DFT results

1. oxygen interstitial close to the amorphous Al2O3/amorphous InGaZnO4 interface, 5.0 Å from interface 2 in a-Al2O3, coordinated by 2 Al and 1 O in the 0 charge state and by 3 Al in the -2 charge state: TASK (remark: one site in one model; shallow levels aren't counted) stable charge with the Fermi level at the VBM of amorphous InGaZnO4 0.00 e, stable charge with the Fermi level at the CBM of amorphous InGaZnO4 -2 e
2. O-vacancy defect with both H and F introduced, close to the am-SiO2/am-InGaZnO4 interface in model 2, 0.4 angstroms inside the SiO2 (amorphous) from interface 1: TASK (remark: one site in one model; shallow levels aren't counted; includes a wider rearrangement of the stack; its depth differs with its charge) stable charge with the Fermi level at the VBM of amorphous InGaZnO4 2 e, stable charge with the Fermi level at the CBM of amorphous InGaZnO4 0.00 e